First-principles data

With HSE06+D3(BJ), we obtain for HfZrTiVTe8 (Cm) a magnetic moment of 0.14 μB per atom.

With DFT-r2SCAN, we obtain for MoW2FeS4 (molybdenum tungsten iron sulfide) (P-1) a magnetic moment of 0.50 μB per atom.

With DFT-PBEsol, we obtain for Fe2Ti3O8 (iron titanium oxide) (C2/m) a magnetic moment of 0.62 μB per atom.

With DFT-PBEsol, we obtain for the (100) surface of Pu-Rh-In compound Pu2Rh2In (P4/mbm) (d_slab = 3.7 Å) a magnetic moment of 2.12 μB per atom.

Calculations on MnFe3Co2SnSi (P-4m2) with DFT-PBEsol yield a magnetic moment of 1.13 μB per atom.

With DFT-HSE06, we obtain for CrMoAg6S8 (chromium molybdenum silver sulfide) (Amm2) a magnetic moment of 0.12 μB per atom.

Calculations on the Ni-Ag-Co-Sn compound Ni3AgCo2Sn2 (Pm) with DFT-HSE06 yield a magnetic moment of 0.51 μB per atom.

With DFT-PBEsol, we obtain for the (100) surface of RuFeSi (ruthenium iron silicide) (Cmcm) (d_slab = 3.8 Å) a magnetic moment of 0.69 μB per atom.

Calculations on the (110) surface of VTiSi4 (vanadium titanium silicide) (F222) (d_slab = 6.0 Å) with rMS-RPBEl yield a magnetic moment of 0.23 μB per atom.

With DFT-r2SCAN, we obtain for Co3Tl2O8 (C2/m) a magnetic moment of 0.08 μB per atom.

With DFT-r2SCAN, we obtain for the (100) surface of Sr2CuFeO3S (P4/nmm) (d_slab = 9.6 Å) (remark: doubtful: a reported test of magnetic order or of stability may not show what is said of it) a magnetic moment of 0.62 μB per atom.

With SOGGA, we obtain for the (101) surface of BaFe2Si2 (barium iron silicide) (I4/mmm) (d_slab = 15.2 Å) a magnetic moment of 0.48 μB per atom.